Calculated properties

With r2SCAN+rVV10, we obtain for monoclinic C4H18Cl4MnN8O4 in P2_1/c a site moments (Mn) of 4.22 μB.
With r2SCAN+U+rVV10, we obtain for trigonal CsNaMnCl6 in P312 a magnetic moment of 0.33 μB/atom.